Simulation summary

Q: What does r²SCAN on HSE06 geometries give for N at the O position in tetragonal GeO2 (charge 0, spin 1/2, about C2v symmetry, nucleus: Ge with 5 O at 1.86 to 1.92 Å and 1 N at 1.91 Å, 1.91 Å from the atom with the most spin, mean of 2 alike)?
A: The quadrupole coupling eQVzz/h of ⁷³Ge is 32.7 MHz and the net spin on the atom (in its Voronoi cell) is -0.008 electrons.

Task: estimate the r²SCAN on HSE06 geometries result for Ge at the Si position complexed with Al at the Si position in alpha-quartz O2Si (P3_221) (charge 0, spin 1/2, about C1 symmetry, nucleus: Ge with 4 O at 1.71 to 1.80 Å, part of the defect, 1.8 Å from the atom with the most spin) (remark: HSE06, which gave the structure, may spread the hole too far).
Answer: quadrupole coupling eQVzz/h of ⁷³Ge -24.4 MHz and net spin on the atom (in its Voronoi cell) -0.009 electrons